DFT results

amorphous Ga-Zn-O with Ga:Zn = 2:1, O atom (bonded to 3 Ga at 1.83 to 1.98 Å), defect-free, melt-quenched sample 8; LAK on r²SCAN geometries (remark: such values missed their lab check; a learned potential made the glass); C_Q (e²qQ/h) of ¹⁷O: 4.08 MHz
amorphous In-Ga oxide (In:Ga = 1:1), O atom (bonded to 1 In and 2 Ga; 2.49 Å from the defect) at an O vacancy holding one H (charge -1; as H on metal; the missing O was bonded to 1 In and 3 Ga; nearest metals In at 1.5 Å, Ga at 1.7 Å, Ga at 2.1 Å, Ga at 2.7 Å and Ga at 3.0 Å); HSE06 on r²SCAN geometries (remark: such values missed their lab check; a learned potential made the glass; metals trap two of the electrons, and in HSE06 such forms are almost never as stable as charge +1; includes a lasting rearrangement of the glass); C_Q (e²qQ/h) of ¹⁷O: 6.61 MHz
amorphous In-Zn oxide (In:Zn = 1:2), O atom (bonded to 1 In and 2 Zn; 2.85 Å from the defect) at interstitial H (charge -1; as H on metal; nearest metals Zn at 1.6 Å, In at 1.8 Å, Zn at 2.3 Å, Zn at 3.3 Å and In at 3.4 Å); LAK on r²SCAN geometries (remark: such values missed their lab check; a learned potential made the glass; usually not the lowest form at this charge); C_Q (e²qQ/h) of ¹⁷O: 3.33 MHz
a-In–Ga–Zn–O with cation ratio In:Ga:Zn = 2:3:1, O atom (bonded to 1 In and 2 Ga at 1.83 to 2.16 Å), defect-free, melt-quenched sample 7; r²SCAN with semicore states (remark: such values missed their lab check; a learned potential made the glass); C_Q (e²qQ/h) of ¹⁷O: 5.65 MHz
a-In–Ga–Zn–O with cation ratio In:Ga:Zn = 4:1:1, O atom (bonded to 4 In at 2.19 to 2.28 Å), defect-free, melt-quenched sample 5; LAK on r²SCAN geometries (remark: such values missed their lab check; a learned potential made the glass; the sign means little, as η is near 1); C_Q (e²qQ/h) of ¹⁷O: 2.08 MHz
a-In–Ga–Zn–O with cation ratio In:Ga:Zn = 1:3:6, O atom (bonded to 2 Ga and 1 Zn; 2.99 Å from the defect) at an O vacancy (charge +2; the missing O was bonded to 1 Ga and 2 Zn; nearest metals Zn at 2.3 Å, Zn at 2.4 Å, Zn at 2.9 Å, Ga at 3.0 Å and Ga at 3.1 Å); r2SCAN (remark: such values missed their lab check; a learned potential made the glass; includes a lasting rearrangement of the glass); C_Q (e²qQ/h) of ¹⁷O: 4.68 MHz; quadrupole asymmetry parameter η: 0.07
a-In–Ga–Zn–O with cation ratio In:Ga:Zn = 2:1:1, O atom (bonded to 2 Ga and 1 Zn; to 1 In, 2 Ga and 1 Zn without the defect; 2.65 Å from the defect) at interstitial H (charge -1; as a hydroxyl; nearest metals Ga at 2.4 Å, In at 2.5 Å, Ga at 2.7 Å, Zn at 2.7 Å and In at 2.7 Å); HSE06 on r²SCAN geometries (remark: such values missed their lab check; a learned potential made the glass; metals trap two of the electrons, and in HSE06 such forms are almost never as stable as charge +1; includes a lasting rearrangement of the glass); C_Q (e²qQ/h) of ¹⁷O: -3.26 MHz
amorphous In-Ga oxide (In:Ga = 2:1), O atom (bonded to 2 In and 1 Ga; 2.98 Å from the defect) at interstitial H (charge -1; as H on metal; nearest metals In at 1.9 Å, In at 2.3 Å, Ga at 3.0 Å, Ga at 3.1 Å and In at 3.2 Å); r2SCAN (remark: such values missed their lab check; a learned potential made the glass; usually not the lowest form at this charge; the sign means little, as η is near 1); C_Q (e²qQ/h) of ¹⁷O: 5.15 MHz; quadrupole asymmetry parameter η: 0.94
amorphous In-Ga-O with In:Ga = 1:5, O atom (bonded to 3 Ga; 3.85 Å from the defect) at interstitial H (charge -1; as a hydroxyl; nearest metals Ga at 2.3 Å, Ga at 2.7 Å, Ga at 2.7 Å, Ga at 2.7 Å and In at 2.8 Å); r2SCAN (remark: such values missed their lab check; a learned potential made the glass; metals trap two of the electrons, and in HSE06 such forms are almost never as stable as charge +1; includes a lasting rearrangement of the glass); C_Q (e²qQ/h) of ¹⁷O: 4.44 MHz; quadrupole asymmetry parameter η: 0.88
amorphous In-Ga-Zn oxide (In:Ga:Zn = 5:1:3), O atom (bonded to 1 Ga and 3 Zn; 2.84 Å from the defect) at an O vacancy (charge +2; the missing O was bonded to 2 In and 2 Zn; nearest metals In at 2.1 Å, Zn at 2.4 Å, In at 2.5 Å, Zn at 2.7 Å and Zn at 2.9 Å); LAK on r²SCAN geometries (remark: such values missed their lab check; a learned potential made the glass; includes a lasting rearrangement of the glass); C_Q (e²qQ/h) of ¹⁷O: -1.19 MHz
amorphous In-Zn-O with In:Zn = 1:5, O atom (bonded to 2 In and 2 Zn; 3.11 Å from the defect) at interstitial H (charge -1; as H on metal; nearest metals Zn at 1.6 Å, In at 1.9 Å, Zn at 2.2 Å, Zn at 3.1 Å and In at 3.2 Å); HSE06 on r²SCAN geometries (remark: such values missed their lab check; a learned potential made the glass; usually not the lowest form at this charge; includes a lasting rearrangement of the glass); C_Q (e²qQ/h) of ¹⁷O: 2.32 MHz
a-In–Ga–Zn–O with cation ratio In:Ga:Zn = 3:2:1, O atom (bonded to 2 In and 1 Ga; 2.71 Å from the defect) at an O vacancy (charge +2; the missing O was bonded to 4 In; nearest metals In at 2.4 Å, In at 2.4 Å, In at 2.6 Å, In at 2.7 Å and Ga at 3.3 Å); LAK on r²SCAN geometries (remark: such values missed their lab check; a learned potential made the glass; includes a lasting rearrangement of the glass); C_Q (e²qQ/h) of ¹⁷O: 5.25 MHz